When Pt4PdAu in P4/mmm is calculated with r2SCAN, the heat of formation is 0.01 eV atom⁻¹. When Mo3S3Te5W in Pm, no. 6 is calculated with HSE06 (remark: doubtful: it includes the strain energy of another functional's geometry), the heat of formation is -0.49 eV atom⁻¹. When Zr2TiN2 in C2/m is calculated with PET-OMAD-S (machine-learned potential), the heat of formation is -1.68 eV atom⁻¹. We ran MACE-MPA-0 (machine-learned potential) on CdHg3Se2Te2 in R3m, no. 160 and found that its heat of formation is -0.29 eV atom⁻¹. When Hf2S3Se3Ti in R3, no. 146 is calculated with r2SCAN+D3(BJ), the heat of formation is -1.62 eV atom⁻¹. When Ag3AsS4 in Pmn21, no. 31 is calculated with HSE06, the heat of formation is -0.18 eV atom⁻¹. When HfInSc2 in P4/mmm, no. 123 is calculated with PET-OMat-S (machine-learned potential), the heat of formation is -0.23 eV atom⁻¹. We ran MS-PBEl on Mg2NiSi in P63/mmc, no. 194 (remark: doubtful: it includes the strain energy of another functional's geometry) and found that its heat of formation is -0.22 eV atom⁻¹. We ran PBEsol on CoNiPtSi3 in R3m, no. 160 and found that its heat of formation is -0.43 eV atom⁻¹. When CaO2Zn in Pnma, no. 62 is calculated with r2SCAN, the heat of formation is -2.39 eV atom⁻¹. We ran r2SCAN+D3(BJ)-ATM on ScIn4N5 in Cm and found that its heat of formation is -0.47 eV atom⁻¹. When In2LaPd4 in I4/mmm, no. 139 is calculated with r2SCAN+SOC, the heat of formation is -0.76 eV atom⁻¹. We ran r2SCAN on Fe3PdPt3Ni2 in Cm and found that its heat of formation is -0.23 eV atom⁻¹. When a sheet of ZrSeHI in R3m (1 layer) is calculated with rev-vdW-DF2, the heat of formation is -1.06 eV atom⁻¹. We ran MACE-MPA-0 (machine-learned potential) on Al2Cu2STe3 in C2, no. 5 and found that its heat of formation is -0.45 eV atom⁻¹. When AlP3Sc2 in C222, no. 21 is calculated with r2SCAN+rVV10 (remark: doubtful: it includes the strain energy of another functional's geometry), the heat of formation is -0.94 eV atom⁻¹. We ran r2SCAN on Sb4As2S3 in C2/m (remark: doubtful: it relaxed to a cell whose proportions differ from the given one's by over 8%) and found that its heat of formation is -0.08 eV atom⁻¹. When HfMoN4Ti2 in P-3m1, no. 164 is calculated with r2SCAN, the heat of formation is -1.31 eV atom⁻¹. When Ca2Ge3InIr4 in P-4m2, no. 115 is calculated with r2SCAN-L (remark: doubtful: it includes the strain energy of another functional's geometry), the heat of formation is -0.59 eV atom⁻¹. We ran HSE06 on Mg4Rh2Ag3 in P-3m1 (remark: doubtful: it includes the strain energy of another functional's geometry) and found that its heat of formation is -0.37 eV atom⁻¹. When RbScGeCl6 in P312 is calculated with r2SCAN, the heat of formation is -1.89 eV atom⁻¹. We ran r2SCAN on PRhS in P213, no. 198 and found that its heat of formation is -0.86 eV atom⁻¹. When K2ScSbTe4 in P2/m is calculated with HSE06, the heat of formation is -1.02 eV atom⁻¹. We ran LDA on Ga2Al2SbP3 in Pm and found that its heat of formation is -0.36 eV atom⁻¹.